DFT results

According to DFT (PBE), the (10-10) surface plane of HfZr2N3 (space group No. 164) (8.4-Å-thick slab) has a near-Fermi-level density of states (DOS, window half-width ≈ 0.2 eV) of 0.506 states/eV per atom.
According to DFT (PBEsol), the (11-20) surface of CdSiN2 (space group R3m) (6.3 Å film) has an ionization potential of 5.3 eV.
According to DFT (PBE), the (0 1 0) surface plane of GaAl2As3 (space group No. 44) (6.0-Å-thick slab) has a calculated band gap of 0.3 eV.
According to SevenNet-0 (machine-learned potential), Al5InSbAs4P (space group No. 8) has a ΔE_f of -0.4 eV/atom.
At the DFT (PBE) level, the S_i^{×} defect in ordered W0.25Mo0.75S2 (space group No. 44) (24-atom supercell, elemental reference states) (remark: doubtful: it includes the strain energy of another functional's geometry) shows a defect formation energy of 3.7 eV.
According to PET-OMat-S (machine-learned potential), a neutral Se-on-S antisite (site 3 of 3) in Mo4Se4TeS3 (space group Cm) (24-atom cell, from the pure elements) (remark: doubtful: it includes the strain energy of another functional's geometry) has a defect formation energy of 0.4 eV.
When Ge (Fd-3m) is measured, the bulk modulus is 75 GPa (4-coordinated). According to WC, germanium (Ge) has an incompressibility of 69 GPa.
Measurements on Hg (solid, R-3m) find a work function of 4.43 eV (polycrystal, 173 K). At the DFT (PBE) level, the (11-20) surface plane of mercury (Hg) (space group No. 191) (8.4-Å-thick slab) shows a work function Φ of 3.9 eV.
At the DFT (PBE) level, the (11-20) surface of SrCuSb (space group P63/mmc) (6.7 Å film) shows an electron affinity χ of 3.5 eV.
At the PBE+D3(BJ) level, a sheet of NbS2 (space group P63/mmc) (5 layers) shows a cleavage energy E_cl of 0.6 J/m2.
According to MACE-MPA-0 (machine-learned potential), the Hf_Ti defect (site 2 of 2) in ordered Zr0.25Ti0.75Si2 (space group No. 8) (on 1 of 6 sublattice sites) has a substitutional energy of 0.0 eV.
At the DFT-LDA level, Co3Fe (space group Pm-3m) (remark: doubtful: it includes the strain energy of another functional's geometry) shows a ΔE_f of 0.1 eV/atom.
According to PBE+U, Cu substituting for Ni in NiO (space group R-3m) (1 in 14) has a net spin magnetic moment per cell of 1 μ_B and a maximum atom-resolved spin moment of 1.667 μ_B.
According to DFT (PBE), Y2PtZn (space group No. 123) has an atomic volume of 22 Å^3/atom.
According to DFT (PBEsol), the (11-20) surface plane of LiIr (space group No. 187) (5.3-Å-thick slab) has a surface energy γ of 2.1 J/m2.
According to DFT (PBE), ordered Cd0.5Zn0.5Te (space group No. 115) has a calculated band gap of 0.7 eV.
At the PET-OMat-S (machine-learned potential) level, the (110) surface of EuB6 (space group Pm-3m) (5.8 Å film) shows a surface energy γ of 2.6 J/m2.
At the PBE0@PBE level, the (0001) surface plane of ilmenite zinc metastannate (9.5-Å-thick slab) shows an ionization potential of 8.7 eV.
At the DFT (PBEsol) level, the (0 0 1) surface plane of ordered PbSe0.5Te0.5 (space group No. 2) (7.3-Å-thick slab) shows a surface energy γ of 0.4 J/m2.
At the DFT-LDA level, a sheet of HfZrS3Te (space group Cm) (3 layers) (remark: doubtful) shows a work function Φ of 5.3 eV.
In experiments on bulk PbWO4 (scheelite, I41/a), the band gap is 3.9 eV. At the RPBE level, the (0 0 1) surface plane of scheelite-type lead tungstate (11.6-Å-thick slab) shows a calculated minimum direct band gap of 2.832 eV.
At the DFT (PBEsol) level, the (1 0 0) surface plane of D022-ordered CrNi3 (6.9-Å-thick slab) (remark: not the ground state) shows an average nearest-neighbor distance of 2.391 angstrom, a slab thickness between the outermost nuclei of 5.215 angstrom and a separation of the closest pair of atoms of 2.357 angstrom.
At the DFT (PBEsol) level, the (11-20) surface plane of Ni2SbTe2 (space group No. 194) (7.8-Å-thick slab) (remark: doubtful: it includes the strain energy of another functional's geometry) shows a surface energy γ of 1.0 J/m2.
According to DFT (PBE), the (1 1 0) surface plane of YScN2 (space group No. 123) (4.7-Å-thick slab) has an ionization potential of 2.8 eV.